Calculated properties

formula & symmetry & functional & theoretical lowest direct bandgap [eV] & lab value \\
\hline
galena (PbS) & Fm-3m & HSE06 & 0.770 & smallest direct gap = 0.41 eV (rocksalt, 300 K) \\
Ga2SeS & P3m1 & HSE06@PBE & 1.880 & - \\